DFT results

LDA (VWN) predicts that a freestanding sheet of TiZrPTe2 (R3m, rhombohedral) (layer number N = 1) has a density of states within about 0.2 eV of the Fermi energy of 0.498 states/eV per atom. WC gives a (11-20) slab of NaFeO2 (R-3m, rhombohedral) (slab thickness = 5.7 Å) a density of states within about 0.2 eV of the Fermi energy of 0.652 states/eV per atom, a spin polarisation near the Fermi level of -4.96 % and a max. atomic spin moment m_s of 3.151 μB.